{"formula": "TiMg2O3", "sg": "P-3m1, No. 164", "xc": "r²SCAN+U", "highest magnetic moment on any atom [Bohr magnetons]": 1.21, "μ_0M_s [T]": 0.00}